First-principles data

Task: estimate the Meep, on r²SCAN with the gap of HSE06 result for TaSbO4 (#52).
Answer: wire-grid extinction ratio (ER) at λ = 365 nm 0.3 dB and wire-grid transmission for the passed polarisation at 365 nm 96 %

Q: What does Meep, on r²SCAN+rVV10 give for Y3Mg2Zn9 (#71)?
A: The wire-grid extinction ratio (ER) at λ = 365 nm is 24.4 dB and the wire-grid transmission for the passed polarisation at 365 nm is 66 %.